Calculated properties

| Compound | Space group | System | Functional | Remark | Result |
|---|---|---|---|---|---|
| 4H-SiC | No. 186 | nearest-neighbor P_C–Mg_Si pair, 4H polytype, charge +1, spin 1, on the quasi-cubic site of C and the quasi-cubic site of Si, about Cs symmetry, nucleus: C with 3 Si at 1.85 to 1.89 Å and 1 Mg at 2.11 Å, with the most spin, mean of 2 alike | HSE06 hybrid DFT | - | A(¹³C) principal value (smallest in magnitude) 0.53 MHz; ¹³C hyperfine tensor eigenvalue with the second-largest absolute value -1.08 MHz; ¹³C hyperfine tensor eigenvalue with the largest absolute value 79.0 MHz; core spin-polarisation contribution to the ¹³C Fermi contact term -31.2 MHz |
| beta-Si3N4 | - | point defect Ta_Si | DD-RSH-CAM | the carriers may be the host's own; a charge may not be stable; this method missed its lab check | minimum stable charge state -5 e |
| clean Cu(111) | - | surface Cu atom (bonded to 9 Cu, and to C of the adsorbate; 0.1 Å above the adsorbate-free surface's top heavy atom; one of 3 alike) beside the adsorbed product of the step AlMe2(OiPr) → AlMe(OiPr)* + Me*, adsorbed at a surface density of 1.14 × 10¹⁴ per cm² | PBEsol ΔSCF on r2SCAN+rVV10 geometries | its lab check passed, but had no case like this; the product may have lower forms | binding energy of the Cu 2p3/2 photoemission line (zero at the Fermi level, calibrated using one measured line) 932.65 eV; Cu 2p3/2 chemical shift referenced to the substrate's own Cu 2p3/2 line -0.17 eV |
| amorphous In2O3 | - | 108 O atoms, pristine, quenched model 6 | r2SCAN meta-GGA | not checked against measurements; a learned potential made the glass | average initial-state O 1s binding energy shift of the 31 atoms coordinated by 3 In, relative to the average over all O atoms -0.29 eV; average initial-state O 1s binding energy shift of the 76 atoms coordinated by 4 In, relative to the average over all O atoms 0.12 eV |